Calculated properties

Q: What does HSE06 on r2SCAN geometries give for an O atom (bonded to 1 In and 3 Ga; 3.88 Å from the defect) at interstitial H (charge -1; as H on metal; nearest metals In at 1.8 Å, Ga at 1.9 Å, Ga at 2.6 Å, In at 2.7 Å and Ga at 3.2 Å) in amorphous InGaO_x (In/Ga = 1/2) (remark: such values missed their lab check; a learned potential made the glass; usually not the lowest form at this charge)?
A: The quadrupole coupling C_Q of ¹⁷O is 2.35 MHz.